First-principles data

Crystal & Space group & System & Theory & Remark & Result \\
\hline
Co3VSe4 & P-43m & - & DFT (LDA) & - & theoretical gap between filled and empty levels 0.000 eV \\
TaGaO4 & Pnc2 & neutral Ta vacancy, periodic cell with 24 atoms & DD-r2SCANH & - & theoretical gap between filled and empty levels 0.000 eV; net spin moment of the cell 5 μB; largest spin moment on one atom 0.923 μB \\
Al2Ga5As3Sb4 & Imm2 & - & PBEsol+D3 & - & theoretical gap between filled and empty levels 0.000 eV \\
AlIn5P5Sb & P3m1 & Si at the P position (site 2 of 5), 1 out of 15 & r2SCAN+D3(BJ) & doubtful: the moment doesn't fit the electron count, so bands are partly filled on this k-mesh & theoretical gap between filled and empty levels 0.000 eV \\